crystal & space group & system & method & remark & result \\
\hline
RbNdS$_2$(0001) (R-3m) with a MgO(100) (Fm-3m) overlayer & - & - & r²SCAN+rVV10 & - & interfacial work of separation 0.142 J/m²; closest atomic contact across the interface 3.68 angstrom; interface dipole 0.124 eV \\
Ir(001) on CaWO4(001) (scheelite structure) & - & - & r²SCAN+rVV10 with HSE06 band edges & - & n-SBH 1.83 eV \\
PbHg$_3$CdZn$_4$Sn$_3$O$_{16}$ & P1 & no spin & r²SCAN & - & atomic volume 13 Å^3/atom \\
ZnCr$_5$Se$_8$ & F-43m & (100) surface plane & r²SCAN & - & surface energy per unit area 0.7 J/m² \\
GeO$_2$(100) (P4$_2$/mnm) with a Ti$_2$AlN(10-10) (P6$_3$/mmc) overlayer & - & - & r²SCAN+rVV10 & - & closest atomic contact across the interface 1.78 angstrom; interface dipole -1.62 eV \\
ErIrB$_4$ & Pbam & - & r²SCAN & - & formation enthalpy -0.7 eV per atom \\
SrO$_2$(001) (I4/mmm) with an YN(100) (Fm-3m) overlayer & - & - & r²SCAN+rVV10 & - & interfacial work of separation 1.44 J/m²; closest atomic contact across the interface 2.28 angstrom; interface dipole 0.225 eV \\
Fm-3m NaBr(100) on Pna21 CdP2(100) & - & - & r²SCAN+rVV10 & - & interfacial work of separation 0.288 J/m²; closest atomic contact across the interface 2.90 angstrom; interface dipole -0.655 eV \\
B3 magnesium sulfide & - & partner: Ag(001) & r²SCAN & - & r2SCAN work of adhesion to Ag(001) 0.46 J/m²; W$_{ad}$/W$_{coh}$ with Ag(001) (r2SCAN) 0.23; specific interfacial energy in contact with silver (001) using the r2SCAN functional 1.21 J/m² \\
CaO(100) (Fm-3m) with a ZrTe(10-10) (P-6m2) overlayer & - & - & r²SCAN+rVV10 & this method failed a lab check: work of separation & interfacial work of separation 0.348 J/m² \\
MgBr$_2$(0001) (P-3m1) deposited on Ba$_5$Ta$_4$O$_{15}$(0001) (P-3m1) & - & - & r²SCAN+rVV10 with HSE06 band edges & - & valence band discontinuity ΔE$_v$ (positive if higher in the film) -1.87 eV; conduction band discontinuity ΔE$_c$ (positive if higher in the film) -0.754 eV \\
AlInP$_2$(100) (P-4m2) [zincblende (110)] deposited on Mg$_2$NF(001) (I4$_1$/amd) & - & - & r²SCAN+rVV10 with HSE06 band edges & - & valence band discontinuity ΔE$_v$ (positive if higher in the film) 1.23 eV; conduction band discontinuity ΔE$_c$ (positive if higher in the film) -0.256 eV \\
Ba$_2$ZnAs$_2$(010) (Ibam) with a BaSe(100) (Fm-3m) overlayer & - & - & r²SCAN+rVV10 & - & interfacial work of separation 0.841 J/m²; closest atomic contact across the interface 3.24 angstrom; interface dipole 0.236 eV \\
KDyS$_2$(10-14) (R-3m) with a CaSe(100) (Fm-3m) overlayer & - & - & r²SCAN+rVV10 & - & interfacial work of separation 1.05 J/m²; closest atomic contact across the interface 2.82 angstrom; interface dipole 0.271 eV \\
YScO$_3$(001) (Pnma) covered by Ta$_2$B(101) (I4/mcm) & - & - & r²SCAN+rVV10 with HSE06 band edges & this method failed a lab check: a barrier's change between two metals on one substrate & n-SBH 2.56 eV; p-SBH 3.74 eV \\
monolayer MoSe2 on Bi(0001) & - & - & r²SCAN+rVV10 with HSE06 band edges & this method failed a lab check: a barrier's change between two contacts, against spectra & n-SBH 0.272 eV; p-SBH 1.53 eV \\